compound & symmetry & system & method & remark & result & experiment \\
\hline
Sc2InTe & R-3m & - & HSE & - & min. optical phonon freq. at Γ (imag. as negative) 102.0 cm-1 & - \\
Nb3Co3Al2 & R32 & - & MACE-MPA-0 (machine-learned potential) & - & min. optical phonon freq. at Γ (imag. as negative) 68.41 cm-1 & - \\
KAlSnPbO6 & R3 & - & MACE-MPA-0 (machine-learned potential) & - & min. optical phonon freq. at Γ (imag. as negative) 121.3 cm-1 & - \\
Nb2CoCu & I4/mmm & - & GGA-PBEsol & - & min. optical phonon freq. at Γ (imag. as negative) 112.6 cm-1 & - \\
uranium borocarbide & Cmcm & +2.4% (001) biaxial strain, out-of-plane dimension fixed & r²SCAN & - & min. optical phonon freq. at Γ (imag. as negative) 120.6 cm-1 & - \\
LaY4 & Cmmm & - & HSE & - & min. optical phonon freq. at Γ (imag. as negative) 20.26 cm-1 & - \\
Nb2TaAl & P4/mmm & - & PET-OMat-S (machine-learned potential) & - & min. optical phonon freq. at Γ (imag. as negative) 145.5 cm-1 & - \\
cesium hexafluorostannate & Fm-3m & - & GGA-PBEsol & - & min. optical phonon freq. at Γ (imag. as negative) 42.70 cm-1; direction-averaged optical dielectric constant 2.140; mean long-wavelength refractive index 1.463; double refraction (n_e − n_o) 0.000 & - \\
Cs3SO4F & I4/mcm & - & GGA-PBEsol & - & min. optical phonon freq. at Γ (imag. as negative) 25.19 cm-1 & - \\
AuCd2GaS4 & I-42m & - & PET-MAD-S 1.6+D3(BJ) (machine-learned potential) & - & min. optical phonon freq. at Γ (imag. as negative) -44.84 cm-1 & - \\
NaBrI6 & R-3m & - & GGA-PBEsol & - & min. optical phonon freq. at Γ (imag. as negative) 10.40 cm-1 & - \\
Zr4PtCu & I422 & - & MACE-MPA-0 (machine-learned potential) & - & min. optical phonon freq. at Γ (imag. as negative) 85.69 cm-1 & - \\
hexagonal chromium disilicide & - & -0.5% [0001] uniaxial strain & GGA-PBEsol & - & min. optical phonon freq. at Γ (imag. as negative) 205.4 cm-1 & - \\
LaZrP2 & R-3m & - & PET-OMat-S (machine-learned potential) & - & min. optical phonon freq. at Γ (imag. as negative) 117.4 cm-1 & - \\
Ti5Mo4Ir & P4/mmm & - & MACE-MPA-0 (machine-learned potential) & - & min. optical phonon freq. at Γ (imag. as negative) 30.66 cm-1 & - \\
Pb4MnSe2Te3 & I4mm & - & PET-OMat-S (machine-learned potential) & not the ground state & min. optical phonon freq. at Γ (imag. as negative) -72.17 cm-1 & - \\
cubic strontium titanate & Pm-3m & +2.4% equibiaxial strain in (111) & r²SCAN & - & min. optical phonon freq. at Γ (imag. as negative) -180.8 cm-1; direction-averaged optical dielectric constant 5.713; mean long-wavelength refractive index 2.390 & unstrained SrTiO3 (cubic, Pm-3m): refractive index 2.41 (298 K); unstrained SrTiO3 (perovskite, Pm-3m): electronic permittivity 5.2 \\
LaRhGa4Si2 & P4/mmm & - & PET-MAD-S 1.6 (machine-learned potential) & - & min. optical phonon freq. at Γ (imag. as negative) 75.75 cm-1 & - \\
ordered Zn0.5Cd0.5Sn2O3 & Pm & - & MACE-MPA-0 (machine-learned potential) & - & min. optical phonon freq. at Γ (imag. as negative) 33.14 cm-1 & - \\
ordered Ga0.6Al0.4P0.4Sb0.6 & I-4m2 & - & r²SCAN & - & min. optical phonon freq. at Γ (imag. as negative) 54.29 cm-1 & - \\
Y2RuNiGe4 & Amm2 & - & GGA-PBEsol & - & min. optical phonon freq. at Γ (imag. as negative) 38.54 cm-1 & - \\
Mg5FeNi2O8 & P4/mmm & - & GGA-PBEsol & not the ground state & min. optical phonon freq. at Γ (imag. as negative) 145.7 cm-1 & - \\
ordered Cs0.5Na0.5CdSb & P-3m1 & - & GGA-PBEsol & - & min. optical phonon freq. at Γ (imag. as negative) 44.68 cm-1 & - \\
CoNi2 & C2/m & - & MEAM (force field) & - & min. optical phonon freq. at Γ (imag. as negative) 191.7 cm-1 & - \\